When F<sub>6</sub>KMnRb [F-43m] (UUDD spin arrangement) is calculated with Hartree-Fock (remark: doubtful: the k-mesh, or the interpolation on it, may be too coarse), the E − E(FM start) is -0.290 meV per Mn atom.
We ran AM05 on B20-type GeMn (UUDD spin arrangement) (remark: doubtful: it includes the strain energy of another functional's geometry) and found that its E − E(FM start) is 49.66 meV per Mn atom.